Calculated properties

With r2SCAN, we obtain for Y5GaSe4 [I4/m] an energy of formation of -1.83 eV per atom.
With r2SCAN, we obtain for tetragonal CuIn5 [#123] a mean Bader basin volume (Cu) of 15.5 Å³ and a mean Bader basin volume (In) of 24.7 Å³.
Calculations on triclinic C6H11Cd2Cl5N2O3 [#2] with HSE06 yield a calculated band gap of 5.57 eV.
Calculations on cubic TiRhPdGa [#216] with r2SCAN (remark: elastically unstable) yield a density of 9.35 g/cm³.
With r2SCAN, we obtain for triclinic Yb2(C2O4)(HPO3)2·4H2O [#2] a mean Bader charge (Yb) of 2.29 e, a mean Bader charge (H) of 0.39 e, a mean Bader charge (C) of 1.76 e, a mean Bader charge (P) of 3.67 e and a mean Bader charge (O) of -1.38 e.
Calculations on NiZrTeO6 [P-31c] with r2SCAN+U yield a calculated band gap of 3.20 eV.
With r2SCAN, we obtain for PrAlO3 [R-3c] a shear modulus of 125 GPa, a Young's modulus of 311 GPa, a Poisson ratio of 0.25, a density of 6.67 g/cm³, a hydrostatic bulk modulus of 206 GPa and a universal anisotropy index of 0.53.
With r2SCAN, we obtain for monoclinic Na3Mg2SbO6 [#12] an elastic constant (C11) of 247 GPa, an elastic constant (C12) of 64.8 GPa, an elastic constant (C13) of 37.1 GPa, an elastic constant (C22) of 251 GPa, an elastic constant (C23) of 37.7 GPa and an elastic constant (C33) of 198 GPa.
Calculations on C10H17NO3S [P-1] with r2SCAN+rVV10 yield an electron density of states mass of 3.9 m_e, an effective density of conduction states at 300 K of 2e+20 per cm³, a distance to the next conduction band of 0.03 eV, a hole mass of 22 m_e, a hole density of states mass of 12 m_e and an effective density of valence states at 300 K of 1e+21 per cm³.
Calculations on monoclinic Ti4Mn2Ga3C3 [#15] with r2SCAN yield a magnetisation of 0.39 T and a spin polarisation at Fermi level of 17 %.
Calculations on monoclinic Y6Bi3SbSe2 [#12] with r2SCAN+rVV10 yield a colour CIELAB (L*) of 66, a colour CIELAB (a*) of 2, a colour CIELAB (b*) of -4 and a colour CIELAB (C*) of 4.
Calculations on orthorhombic Fe2Ta11Se8 [#58] with r2SCAN yield a net moment of 0.00 μB per atom.
Calculations on hexagonal LaMgCo [#189] with r2SCAN yield a volume of 23.3 Å³ per atom.
With r2SCAN+rVV10, we obtain for cubic K3AsSe3 [#198] a volume of 31.9 Å³ per atom.
With r2SCAN, we obtain for tetragonal Zr6CON [#102] a states at the Fermi level per eV per atom of its element (Zr 4d) of 0.59, a states at the Fermi level per eV per atom of its element (C 2p) of 0.12, a states at the Fermi level per eV per atom of its element (O 2p) of 0.069 and a states at the Fermi level per eV per atom of its element (N 2p) of 0.079.
With r2SCAN, we obtain for orthorhombic Co3Ga16 [#68] an electrons per atom (filled shells, Co 3d) of 8.0, a band centre from the Fermi level (filled shells, Co 3d) of -1.96 eV, an electrons per atom (filled shells, Ga 4s) of 1.1, a band centre from the Fermi level (filled shells, Ga 4s) of -6.54 eV, an electrons per atom (filled shells, Ga 4p) of 2.0 and a band centre from the Fermi level (filled shells, Ga 4p) of -4.41 eV.
With r2SCAN, we obtain for chalcopyrite CaGeN2 an electron mass (in the ab plane) of 0.35 m_e and an electron mass (along c) of 0.29 m_e.
With r2SCAN+rVV10, we obtain for Ba3SiF [C2/m] an elastic constant (C46) of 2.2 GPa.
With r2SCAN, we obtain for orthorhombic Sr3Au8Sn3 [#58] an elastic constant (C11) of 100 GPa, an elastic constant (C12) of 52.7 GPa, an elastic constant (C13) of 71.2 GPa, an elastic constant (C22) of 94.2 GPa, an elastic constant (C23) of 51.4 GPa and an elastic constant (C33) of 119 GPa.
Calculations on C14H8Cl2 [P-1] with r2SCAN+rVV10 yield an electrons per atom (filled shells, C 2p) of 3.0, an electrons per atom (filled shells, H 1s) of 0.7, a band centre from the valence band top (filled shells, H 1s) of -6.30 eV, an electrons per atom (filled shells, Cl 3p) of 5.1 and a band centre from the valence band top (filled shells, Cl 3p) of -4.05 eV.
With r2SCAN, we obtain for orthorhombic VMn3Ru4 [#47] a calculated band gap of 0.00 eV.
Calculations on beta-cupric pyrophosphate [#12] with r2SCAN yield a gap slope with pressure of -38.4 meV/GPa, a calculated gap slope with log volume of 3.19 eV, a calculated least direct gap slope with log volume of 3.68 eV, a log moment slope with log volume of 0.02 and a hydrostatic bulk modulus of 82.9 GPa.
With r2SCAN, we obtain for monoclinic Ba5PdAu [#15] a states at Fermi level with spin-orbit coupling of 0.55 per eV per atom.
Calculations on monoclinic MnGa2Se2S2 [#5] with r2SCAN yield an elastic constant (C44) of 34.2 GPa, an elastic constant (C55) of 16.1 GPa, an elastic constant (C66) of 33.5 GPa, an elastic constant (C15) of -2.2 GPa, an elastic constant (C25) of -0.2 GPa and an elastic constant (C35) of 2.4 GPa.
With r2SCAN, we obtain for monoclinic LiRhP2O7 [#4] an energy above hull of 0.0 meV/atom, a cohesive energy of 5.13 eV/atom and a density of 3.67 g/cm³.
Calculations on trigonal Ba3Sr2Mg2Au4 [#164] with r2SCAN+rVV10 yield an energy of formation of -0.53 eV per atom.
Calculations on Nd(NH2SO3)3·2H2O [P-1] with r2SCAN+rVV10 yield a hole density of states mass of 13 m_e, an effective density of valence states at 300 K of 1.2e+21 per cm³ and a distance to the next valence band of 0.01 eV.
Calculations on Sc2InSn3 [I41/amd] with r2SCAN yield a mean Bader basin volume (Sc) of 12.9 Å³, a mean Bader basin volume (In) of 24.3 Å³ and a mean Bader basin volume (Sn) of 29.8 Å³.
Calculations on tetragonal hafnium dioxide with r2SCAN shifted to the HSE06 gap yield a refractive index at long wavelengths of 2.10, an electronic permittivity of 4.42, a refractive index at 589 nm of 2.14, a birefringence at long wavelengths of 0.088, a birefringence at 589 nm of 0.094 and a Abbe number of 50. Experiment gives HfO2 (phase not stated) a refractive index of 1.95 (infrared) and an electronic permittivity of 4 (refractive index squared).
Calculations on Sn4GeS5 [I4] with r2SCAN shifted to the HSE06 gap yield a refractive index at 589 nm (across c) of 4.97 and a refractive index at 589 nm (along c) of 4.50.
With r2SCAN, we obtain for Ba2SrMoO6 [P21/c] an energy above hull of 0.0 meV/atom, a cohesive energy of 5.72 eV/atom and a density of 5.83 g/cm³.
Calculations on tetragonal V4Cr5Al [#123] with r2SCAN yield a resistivity times mean free path along worst axis of 49.6 ×10⁻¹⁶ Ω m² and a spin polarisation of current of -28 %.